| formula | space group | case | theory | result |
|---|---|---|---|---|
| Cu6Al5 | C2/c | +1% biaxial strain in the (001) plane | LDA | density of states within about 0.4 eV of the Fermi level 0.335 states/eV per atom |
| VSn2 | P6_422 | +3.6% uniaxial strain along [0001] | PBEsol | mean transverse strain -0.735 % |